Computed values

Crystal, Space group, System, Method, Maximum local spin moment [μ_B]
Fe2SeTe, P4/nmm, "sheet, 1 layer", PBE+D3(BJ), 1.804
Sr2CrO4Cl, #57, -, PBEsol+U, 1.002